Simulation summary

* the aqueous cleavage of the Ge-Ge bond of GeH(GeH3)(OH)-GeH3 (a cluster model of germanium) by HF2⁻ with NH4⁺, 3 further explicit waters, etchant at 1 mol/L, its parts already together, direct path with no adduct: PBE0-D3(BJ)/SMD//B3LYP-D4 (remark: this method missed its lab check) ΔG of the reactant complex vs. separated reactants (25 °C) 16.6 kJ/mol, free-energy level of the transition state relative to the separated reactants, Ge-F bond making with Ge-Ge scission and H transfer, 25 °C 139.2 kJ/mol, G_rel of the product complex (25 °C, reference: infinitely separated reactants) 21.9 kJ/mol
* β-Ga2O3 (space group C2/m), P on O's site, on the O site with 3 Ga neighbours at a mean 1.91 Å, net spin 1 μB at charge +2 and 0 μB at charge +1, in a metastable form at charge +1: HISS (remark: one charge is never the lowest (negative U); the host also self-traps holes; such values missed their lab check) vertical emission energy for recombination of a valence band hole with the defect in charge state +1 1.46 eV, vertical hole photoionization energy of the defect in charge state +2 4.09 eV
* an O vacancy near the interface of amorphous ZrO2 on amorphous Al2O3, 1.9 Å into the amorphous Al2O3 from interface 1, at a site bonded to 3 Al: DFT-r2SCAN (remark: one site in one model; one charge is only metastable; includes a wider rearrangement of the stack; not converged with the cell's size; a lower structure may be missing; the same calculation in HSE06 missed its lab check) thermodynamic transition level ε(+2/+1) relative to the valence band maximum of amorphous ZrO2 5.01 eV
* gas-phase dissociation Ru(allyl)(CO)2 → Ru(allyl)(CO) + CO: CCSD(T)//ωB97X-D3(BJ) (remark: not checked against measurements) bond dissociation energy at 0 K 2.02 eV